hybrid DFT (HSE06) gives Y₂AsTe [R3̄m] a formation enthalpy of -1.76 eV atom⁻¹.
hybrid DFT (HSE06) gives AgNi₂Cu₃ [P6/mmm] a formation enthalpy of 0.27 eV atom⁻¹.
WC gives Sr₆Se₃TeS₂ [C2/m] (remark: doubtful: it includes the strain energy of another functional's geometry) a formation enthalpy of -2.04 eV atom⁻¹.
PET-OMAD-S (machine-learned potential) predicts that CsRbPbZn₂S₄ [Cm] has a formation enthalpy of -0.91 eV atom⁻¹.
hybrid DFT (HSE06) predicts that Cd₃ZnSe₃Te [Pm] has a formation enthalpy of -0.74 eV atom⁻¹.
DFT (r2SCAN) gives Cu₂Al₂Se₃Te [C2] a formation enthalpy of -0.66 eV atom⁻¹.
DFT (LDA) predicts that SnPbC2Si8 [P1] (remark: doubtful: it includes the strain energy of another functional's geometry) has a formation enthalpy of 0.32 eV atom⁻¹.
PET-OMat-S (machine-learned potential) predicts that NaLi₂As [Fm3̄m] has a formation enthalpy of -0.60 eV atom⁻¹.
DFT-PBEsol predicts that SrCaHf₂O₆ [Pmc2₁] has a formation enthalpy of -3.42 eV atom⁻¹.
DFT (r2SCAN) predicts that ordered Sr₅Mg₀.₅Cd₀.₅ [I4/mmm] has a formation enthalpy of -0.06 eV atom⁻¹.
r2SCAN+rVV10 predicts that Ru₅Ni [P6̄m2] has a formation enthalpy of 0.06 eV atom⁻¹.
DFT-PBEsol gives Hg₃ZnSTe₃ [R3m] a formation enthalpy of -0.19 eV atom⁻¹.
PET-OMat-S+D3(BJ) (machine-learned potential) predicts that AuAlSe₂ [R3̄m] has a formation enthalpy of -0.49 eV atom⁻¹.
PBEsol+D3 predicts that BaSnF4 [Amm2] has a formation enthalpy of -3.24 eV atom⁻¹.
DFT (LDA) predicts that AlBNAs [Pmm2] (remark: doubtful: it includes the strain energy of another functional's geometry) has a formation enthalpy of -0.39 eV atom⁻¹.
PET-OMat-S (machine-learned potential) predicts that BaCa₂S₃ [P3̄m1] has a formation enthalpy of -2.09 eV atom⁻¹.